First-principles data

With DFT-r2SCAN, we obtain for an O atom (bonded to 2 In and 2 Ga; 3.71 Å from the defect) at an O vacancy holding one H (charge -1; as H on metal; the missing O was bonded to 3 In and 1 Ga; nearest metals In at 1.6 Å, Ga at 1.7 Å, In at 2.4 Å, In at 2.4 Å and Ga at 3.6 Å) in amorphous In-Ga-O with In:Ga = 1:1 (remark: such values missed their lab check; a learned potential made the glass; metals trap two of the electrons, and in HSE06 such forms are almost never as stable as charge +1) a ¹⁷O quadrupolar coupling constant C_Q of 3.31 MHz and an EFG tensor asymmetry of 0.07.
Calculations on an O atom (bonded to 2 In and 2 Zn; 3.50 Å from the defect) at an O vacancy (charge +2; the missing O was bonded to 1 In, 1 Ga and 2 Zn; nearest metals Zn at 1.9 Å, Ga at 2.0 Å, Zn at 2.4 Å, In at 2.5 Å and Ga at 3.2 Å) in amorphous InGaZnO4 with HSE06 on r²SCAN geometries (remark: such values missed their lab check; a learned potential made the glass) yield a ¹⁷O quadrupolar coupling constant C_Q of 4.18 MHz.
With LAK on r²SCAN geometries, we obtain for an O atom (bonded to 2 In and 1 Zn; 3.34 Å from the defect) at an O vacancy (charge +2; the missing O was bonded to 3 In; nearest metals In at 2.3 Å, In at 2.4 Å, In at 2.5 Å, Zn at 3.2 Å and In at 3.4 Å) in In-Ga-Zn oxide (amorphous, 2:1:2 metal atomic ratio) (remark: such values missed their lab check; a learned potential made the glass; includes a lasting rearrangement of the glass) a ¹⁷O quadrupolar coupling constant C_Q of 4.14 MHz.
With HSE06 on r²SCAN geometries, we obtain for an O atom (bonded to 3 In and 1 Zn; 3.91 Å from the defect) at an O vacancy (charge 0; the missing O was bonded to 4 In; nearest metals In at 1.4 Å, In at 2.0 Å, In at 2.4 Å, In at 2.8 Å and Zn at 3.7 Å) in amorphous In-Zn-O with In:Zn = 2:1 (remark: such values missed their lab check; a learned potential made the glass; the sign means little, as η is near 1) a ¹⁷O quadrupolar coupling constant C_Q of -3.44 MHz.
Calculations on an O atom (neighbours Ga at 1.81 Å (which has 4 O), Zn at 1.87 Å (3 O), In at 2.08 Å (5 O); 2.71 Å from the defect) at an O vacancy (charge 0; the missing O was bonded to 1 In, 1 Ga and 1 Zn; nearest metals Ga at 1.7 Å, In at 1.8 Å, Zn at 1.9 Å, Ga at 3.7 Å and In at 4.0 Å) in In-Ga-Zn oxide (amorphous, 1:2:1 metal atomic ratio) with HSE06 on r²SCAN geometries (remark: such values missed their lab check; a learned potential made the glass) yield a ¹⁷O quadrupolar coupling constant C_Q of 5.45 MHz and an EFG tensor asymmetry of 0.71.
Calculations on an O atom (bonded to 2 In and 2 Zn; to 2 In, 1 Ga and 2 Zn without the defect; 3.25 Å from the defect) at interstitial H (charge -1; as H on metal; nearest metals Zn at 1.8 Å, In at 1.8 Å, In at 2.7 Å, Zn at 3.3 Å and Zn at 3.3 Å) in In-Ga-Zn oxide (amorphous, 3:2:1 metal atomic ratio) with DFT-r2SCAN (remark: such values missed their lab check; a learned potential made the glass; usually not the lowest form at this charge) yield a ¹⁷O quadrupolar coupling constant C_Q of 1.63 MHz and an EFG tensor asymmetry of 0.83.
With HSE06 on r²SCAN geometries, we obtain for an O atom (bonded to 1 In and 2 Ga; 3.09 Å from the defect) at an O vacancy holding one H (charge -1; as H on metal; the missing O was bonded to 1 In and 2 Ga; nearest metals In at 1.8 Å, Ga at 2.0 Å, Ga at 2.2 Å, Ga at 3.3 Å and Ga at 3.5 Å) in amorphous In-Ga oxide (In:Ga = 1:5) (remark: such values missed their lab check; a learned potential made the glass; metals trap two of the electrons, and in HSE06 such forms are almost never as stable as charge +1) a ¹⁷O quadrupolar coupling constant C_Q of 4.35 MHz.
With HSE06 on r²SCAN geometries, we obtain for an O atom (bonded to 3 In at 2.08 to 2.14 Å) in amorphous In-Ga oxide (In:Ga = 2:1) (defect-free, quenched sample 4) (remark: such values missed their lab check; a learned potential made the glass) a ¹⁷O quadrupolar coupling constant C_Q of 2.39 MHz.
With HSE06 on r²SCAN geometries, we obtain for an O atom (bonded to 2 In and 2 Zn; 3.19 Å from the defect) at an O vacancy holding one H (charge +1; as H on metal; the missing O was bonded to 1 In and 3 Zn; nearest metals Zn at 2.0 Å, In at 2.2 Å, Zn at 2.3 Å, In at 3.0 Å and Zn at 3.1 Å) in amorphous In-Zn-O with In:Zn = 1:1 (remark: such values missed their lab check; a learned potential made the glass; includes a lasting rearrangement of the glass) a ¹⁷O quadrupolar coupling constant C_Q of 2.41 MHz.
Calculations on an O atom (bonded to 3 In and 1 Zn at 2.00 to 2.26 Å) in In-Ga-Zn oxide (amorphous, 3:1:1 metal atomic ratio) (defect-free quenched configuration #6) with DFT-r2SCAN (remark: such values missed their lab check; a learned potential made the glass) yield a ¹⁷O quadrupolar coupling constant C_Q of 3.90 MHz and an EFG tensor asymmetry of 0.48.
Calculations on an O atom (bonded to 2 In and 1 Zn; 3.64 Å from the defect) at an O vacancy (charge 0; the missing O was bonded to 3 In and 1 Zn; nearest metals Zn at 1.6 Å, In at 2.1 Å, In at 2.3 Å, In at 2.8 Å and In at 2.9 Å) in In-Ga-Zn oxide (amorphous, 5:1:6 metal atomic ratio) with HSE06 on r²SCAN geometries (remark: such values missed their lab check; a learned potential made the glass) yield a ¹⁷O quadrupolar coupling constant C_Q of 4.68 MHz.
Calculations on an O atom (bonded to 2 In and 2 Zn; 2.66 Å from the defect) at an O vacancy holding two H (charge 0; as two H on metals; the missing O was bonded to 3 In and 1 Zn; nearest metals Zn at 2.3 Å, In at 2.3 Å, In at 2.4 Å, In at 2.5 Å and In at 3.0 Å) in amorphous In-Ga-Zn oxide (In:Ga:Zn = 1:3:6) with LAK on r²SCAN geometries (remark: such values missed their lab check; a learned potential made the glass) yield a ¹⁷O quadrupolar coupling constant C_Q of 3.12 MHz.